First-principles data

Si substituting for Sb in Hf2CSb in R-3m (1 in 7) was studied in DFT-HSE06, where its DOS within ~0.4 eV of E_F equals 0.422 states/eV per atom.

As substituting for P in Sr2Pd4PSb3 in P-4m2 (1 in 4) was studied in DFT-HSE06, where its DOS within ~0.4 eV of E_F equals 0.393 states/eV per atom.

Within HSE12s, tetragonal CaMgAg4Au in I-4m2 is found to have a DOS within ~0.4 eV of E_F of 0.334 states/eV per atom and a ΔE_mix vs. I-4m2 CaMgAg5 and I-4m2 CaMgAu5 of -0.244 meV per atom.

Within vdW-DF, cubic ordered Mg0.5Zn0.5Sc in Fm-3m is found to have a DOS within ~0.4 eV of E_F of 0.971 states/eV per atom.

Indium incorporated on the aluminum sublattice (In_Al) in tetragonal LaYAl2 in P4/mmm (sublattice concentration 1/16) was studied in r2SCAN+SOC, where its DOS within ~0.4 eV of E_F equals 0.464 states/eV per atom.

BaPtGa3 in I4mm was studied in DFT (LDA), where its DOS within ~0.4 eV of E_F equals 0.498 states/eV per atom.

Boron incorporated on the nitrogen sublattice (B_N) (site 2 of 3) in trigonal Nb5WC3N3 in P3m1 (sublattice concentration 1/12) was studied in mBEEF, where its DOS within ~0.4 eV of E_F equals 0.433 states/eV per atom.

Aluminum incorporated on the germanium sublattice (Al_Ge) (site 2 of 5) in trigonal Sn6Ge5Si in P3m1 (sublattice concentration 1/15) was studied in SCAN, where its DOS within ~0.4 eV of E_F equals 0.116 states/eV per atom.

Platinum incorporated on the palladium sublattice (Pt_Pd) (10-fold site) in monoclinic Ti3Co2Pd2As4 in Pm (sublattice concentration 1/6) was studied in DFT-HSE06, where its DOS within ~0.4 eV of E_F equals 0.288 states/eV per atom.

Within DFT-PBEsol, Hg substituting for Al (4-fold site) in Ba5Al5Sn in P-6m2 (1 in 20) is found to have a DOS within ~0.4 eV of E_F of 0.490 states/eV per atom.

A neutral nickel-on-hafnium antisite (Ni_Hf) in tetragonal Hf2PdNi3Al2 in P-4m2 (32-atom supercell) was studied in SG4, where its DOS within ~0.4 eV of E_F equals 0.639 states/eV per atom.

Within r2SCAN+SOC, germanium incorporated on the platinum sublattice (Ge_Pt) in L11 PtCu in R-3m (sublattice concentration 1/16) is found to have a DOS within ~0.4 eV of E_F of 0.475 states/eV per atom.

Within optB88-vdW, sodium incorporated on the strontium sublattice (Na_Sr) (next to 4 Ag and 3 Ga) in monoclinic Sr2AgGa in P21/m (sublattice concentration 1/16) is found to have a DOS within ~0.4 eV of E_F of 0.708 states/eV per atom.

A neutral Ru vacancy in Cs2RuCl2Br4 in I4/mmm (36-atom cell) was studied in DFT-HSE06, where its DOS within ~0.4 eV of E_F equals 0.018 states/eV per atom, its net spin magnetic moment per cell equals 6 μ_B and its largest atomic spin magnetic moment equals 1.548 μ_B.

Within DFT-PBEsol, gold incorporated on the nickel sublattice (Au_Ni) in orthorhombic Co4NiAg3 in Pmm2 (sublattice concentration 1/4) is found to have a DOS within ~0.4 eV of E_F of 1.115 states/eV per atom, a spin polarization near the Fermi level of -71.56 %, a net spin magnetic moment per cell of 29.33 μ_B and a largest atomic spin magnetic moment of 1.791 μ_B.

Within DFT (LDA), antimony incorporated on the germanium sublattice (Sb_Ge) in triclinic Ge2SnTe4 in P-1 (sublattice concentration 1/10) is found to have a DOS within ~0.4 eV of E_F of 0.401 states/eV per atom.

A neutral tin-on-manganese antisite (Sn_Mn) in tetragonal MnCo2Sn in P4/mmm (32-atom supercell) was studied in DFT-PBEsol, where its DOS within ~0.4 eV of E_F equals 0.511 states/eV per atom, its spin polarization near the Fermi level equals 23.41 %, its net spin magnetic moment per cell equals 36.98 μ_B and its largest atomic spin magnetic moment equals 3.199 μ_B.

Antimony incorporated on the tantalum sublattice (Sb_Ta) in tetragonal TaWN in P4/nmm (sublattice concentration 1/8) was studied in DFT-PBEsol, where its DOS within ~0.4 eV of E_F equals 0.278 states/eV per atom.

Within DFT (LDA), ZrTiFe2H2 in C2/m is found to have a DOS within ~0.4 eV of E_F of 0.677 states/eV per atom.

Zinc incorporated on the magnesium sublattice (Zn_Mg) (next to 7 Ag, 4 Mg and 3 Pd) in trigonal Mg4Pd2Ag3 in P-3m1 (sublattice concentration 1/16) was studied in DFT-r2SCAN, where its DOS within ~0.4 eV of E_F equals 0.330 states/eV per atom.

Antimony incorporated on the niobium sublattice (Sb_Nb) (site 1 of 3) in hexagonal ordered NbS0.5Se1.5 in P-6m2 (sublattice concentration 1/12) was studied in r2SCAN+D3(BJ), where its DOS within ~0.4 eV of E_F equals 0.648 states/eV per atom.

Within DFT-r2SCAN, monoclinic Ca3Cu2Al7 in C2/m is found to have a DOS within ~0.4 eV of E_F of 0.360 states/eV per atom.

Within r2SCAN+SOC, SnGe5 in P21/m is found to have a DOS within ~0.4 eV of E_F of 0.042 states/eV per atom.

rhombohedral SrPt4Ga2Al in R-3m was studied in HSE12s, where its DOS within ~0.4 eV of E_F equals 0.316 states/eV per atom.

A neutral rhodium-on-magnesium antisite (Rh_Mg) in tetragonal MgRh2Si in P4/mmm (32-atom supercell) was studied in HSEsol (remark: doubtful: a missing or small moment may come from starting with too little spin, or none), where its DOS within ~0.4 eV of E_F equals 0.277 states/eV per atom.

Magnesium incorporated on the titanium sublattice (Mg_Ti) (8-fold site) in hexagonal Ti5NiSb3 in P63/mcm (sublattice concentration 1/20) was studied in DFT-r2SCAN, where its DOS within ~0.4 eV of E_F equals 0.697 states/eV per atom.

Within DFT-PBEsol, a neutral carbon-on-nitrogen antisite (C_N) (site 3 of 3) in tetragonal HfTi5C3N3 in P4mm (48-atom supercell) is found to have a DOS within ~0.4 eV of E_F of 0.297 states/eV per atom.

rhombohedral Ir4Ni in R-3m was studied in DFT-PBEsol, where its DOS within ~0.4 eV of E_F equals 1.152 states/eV per atom.

Cadmium incorporated on the indium sublattice (Cd_In) (next to 11 Au and 1 In) in monoclinic Au8In3 in C2/m (sublattice concentration 1/9) was studied in DFT-HSE06, where its DOS within ~0.4 eV of E_F equals 0.235 states/eV per atom.

Sulfur incorporated on the nitrogen sublattice (S_N) in tetragonal Hf2CN in I41/amd (sublattice concentration 1/8) was studied in DFT-HSE06, where its DOS within ~0.4 eV of E_F equals 0.190 states/eV per atom.

Germanium incorporated on the iridium sublattice (Ge_Ir) in trigonal IrSn in P-3m1 (sublattice concentration 1/18) was studied in r2SCAN+SOC, where its DOS within ~0.4 eV of E_F equals 0.466 states/eV per atom.

B11 TiAu in P4/nmm was studied in r2SCAN+rVV10, where its DOS within ~0.4 eV of E_F equals 0.521 states/eV per atom.